MgAgAu [Imm2] was studied in DFT (r2SCAN), where its avg. Im ε_inter for λ from 800 to 2500 nm equals 24.
Within DFT (r2SCAN), ScRuSn [P4/nmm] is found to have an avg. Im ε_inter for λ from 800 to 2500 nm of 16.
Within r2SCAN+rVV10, In3SbS2 [Pmn2_1] is found to have an avg. Im ε_inter for λ from 800 to 2500 nm of 15.
Within DFT (r2SCAN), Pd6AuGa2 [Fmmm] is found to have an avg. Im ε_inter for λ from 800 to 2500 nm of 29.
EuAu2Si2 [I4/mmm] was studied in DFT (r2SCAN), where its avg. Im ε_inter for λ from 800 to 2500 nm equals 33.
Within DFT (r2SCAN), ZrNbAs [Pmmn] is found to have an avg. Im ε_inter for λ from 800 to 2500 nm of 40.
Ni2RuSe4 [P-1] was studied in DFT (r2SCAN), where its avg. Im ε_inter for λ from 800 to 2500 nm equals 31.
Ca2RuIrGe2 [Ibam] was studied in DFT (r2SCAN), where its avg. Im ε_inter for λ from 800 to 2500 nm equals 14.
Within DFT (r2SCAN), Ti4CrAl3 [P4/mmm] is found to have an avg. Im ε_inter for λ from 800 to 2500 nm of 33.
PdPtGe2 [P2_1/m] was studied in DFT (r2SCAN), where its avg. Im ε_inter for λ from 800 to 2500 nm equals 28.
DyTl [Pm-3m] was studied in DFT (r2SCAN), where its avg. Im ε_inter for λ from 800 to 2500 nm equals 36.
Nb2Ru5CuB2 [P4/mbm] was studied in DFT (r2SCAN), where its avg. Im ε_inter for λ from 800 to 2500 nm equals 34.
SrMn2C2 [I4/mmm] was studied in DFT (r2SCAN), where its avg. Im ε_inter for λ from 800 to 2500 nm equals 13.
Within DFT (r2SCAN), BaAlSn [Pnma] is found to have an avg. Im ε_inter for λ from 800 to 2500 nm of 20.
BaPtAu3 [P63/mmc] was studied in DFT (r2SCAN), where its avg. Im ε_inter for λ from 800 to 2500 nm equals 14.
VFe6Si [P4/mmm] was studied in DFT (r2SCAN), where its avg. Im ε_inter for λ from 800 to 2500 nm equals 44.